First-principles data

Task: estimate the PBEsol result for SrIn₂Ag₃ [P6/mmm].
Answer: resistivity times mean free path, ρλ (in the basal plane) 16.89 10⁻¹⁶ Ω m², resistivity times mean free path, ρλ (along c) 12.18 10⁻¹⁶ Ω m², Poisson's ratio (Hill average) 0.317, longitudinal speed of sound in a polycrystal 3.580 km/s, transverse speed of sound in a polycrystal 1.853 km/s and elastic Debye temperature 218.0 K

Task: estimate the PBEsol result for YGaCO [P6₃mc].
Answer: bulk modulus 156 GPa

Q: What does EAM (force field) give for TiNi₄Pt [F-43m]?
A: The longitudinal speed of sound in a polycrystal is 5.160 km/s, the transverse speed of sound in a polycrystal is 2.617 km/s and the elastic Debye temperature is 378.4 K.

Q: What does r2SCAN give for BeLi₂Cl₄ [I-42m] (at the lattice parameters of BeLi₂Br₄)?
A: The static dielectric constant is 5.6.

Q: What does TM give for PBiO₅ [C2/c]?
A: The mean electron effective mass is 1.01 m_e.

Q: What does PBEsol give for PdNiAgSn [I-4m2]?
A: The volume is 15.3 Å³/atom.

Q: What does r2SCAN give for TiAlSb [P4/nmm] (at the lattice parameters of TiGaSb)?
A: The density of states within about 0.2 eV of the Fermi level is 0.764 states/eV per atom, the Drude plasma energy (mean over directions) is 4.403 eV, the Drude plasma energy (in the basal plane) is 4.892 eV, the Drude plasma energy (along c) is 3.208 eV, the resistivity times mean free path, ρλ (mean over directions) is 11.55 10⁻¹⁶ Ω m² and the resistivity times mean free path, ρλ (in the basal plane) is 9.830 10⁻¹⁶ Ω m².

Task: estimate the TPSS result for CsNaCdS₂ [I-4m2].
Answer: hole mass (harmonic mean over directions) 0.923 m_e

Task: estimate the PET-MAD-S 1.6 (machine-learned potential) result for magnesium germanium nitride [P3m1] (uniaxial strain ∥ [0001]: -2%).
Answer: energy relative to the unstrained cell 4.532 meV/atom and uniaxial stress, positive in tension -5.936 GPa

Task: estimate the PBEsol result for Ag₇In [Fm-3m].
Answer: volume 17.2 Å³/atom

Task: estimate the GW (G₀W₀@HSE06) result for NaAuICl [R3m].
Answer: computed band gap 5.28 eV

Task: estimate the TM result for GeCu [P63/mmc].
Answer: density of states within about 0.2 eV of the Fermi level 0.334 states/eV per atom